Simulation summary

* Σ3 (111)[1-10] symmetric tilt grain boundary in CsCl-type IrAl, pulled along its normal at 0 K with the lateral lattice held, 32-site bicrystal 4.2 Å across at its narrowest with boundaries 14 Å apart, 450 eV cutoff: DFT (r2SCAN) (remark: not checked against measurements; usually a few % past an instability) maximum normal stress in a first-principles tensile test 29.2 GPa
* TiCp adsorbed on Si-terminated TiSi(210) (axes b < c < a): rev-vdW-DF2 net charge of the adsorbed species by Bader analysis 0.53 e, ΔΦ_ads at an area of 0.97 nm² per adsorbate -0.62 eV, ω_max of the adsorbate (harmonic) 3148 cm⁻¹
* amorphous oxide of In and Zn in the atomic ratio 1:5, O atom (bonded to 4 Zn at 1.94 to 2.05 Å), defect-free, quenched sample 2: DFT (r2SCAN) (remark: such values missed their lab check; a learned potential made the glass; the sign means little, as η is near 1) ¹⁷O quadrupole coupling C_Q (eQV_zz/h) 2.08 MHz, asymmetry parameter η of the electric field gradient tensor 0.90
* Al2O3(0001) (α phase, clean surface), surface Al atom (bonded to 5 O; 1.5 Å below the adsorbate-free surface's top heavy atom) beside intact adsorbed MoF6, coverage 0.73 per nm²: HSE06 ΔSCF on r2SCAN+rVV10 geometries (remark: its lab check passed, but had no case like this; partly dissociated, with a bond stretched by over 18%; at best metastable, as a reacted form is lower; a bond of the surface opens) binding energy offset of the aluminum 2p3/2 photoemission peak from the substrate's own peak 0.25 eV
* gaseous IrS3, name: iridium trisulfide: ωB97M-V//ωB97X-D3(BJ) (remark: spin-contaminated; lacks the spin-orbit correction) E(cation, rearranged minimum) − E(cation, neutral geometry) -0.06 eV
* the gas-phase reaction Al(CH2CHCH2)I2 → Al(CH2CHCH)I + HI: PBE0-D3(BJ) abs(ν_imag) at the TS 169 cm⁻¹, d(C–H) at the transition state for the bond being cleaved 2.018 angstrom, d(Al–I) at the transition state for the bond being cleaved 3.06 angstrom, I-H separation at the saddle point for the nascent bond 1.673 angstrom
* h-BN (P63/mmc), interstitial iron: r2SCAN+rVV10 (remark: a lower state may be missing) unpaired electron count at charge +1 3, unpaired electron count at charge 0 2, local magnetic moment on the Fe atom in charge state +1, within its PAW sphere 2.88 Bohr magnetons, local magnetic moment on the Fe atom in charge state 0, within its PAW sphere 2.07 Bohr magnetons
* pristine Cu(111), reaction Mo(cht)(CO)3 → C10H7MoO3* + H* (by C-H scission; Mo(cht)(CO)3 = tricarbonyl(cycloheptatriene)molybdenum), 0.88 nm² cell: RPBE//r2SCAN+rVV10 (remark: not checked against measurements) reaction energy from the separated reactants to the adsorbed products 1.88 eV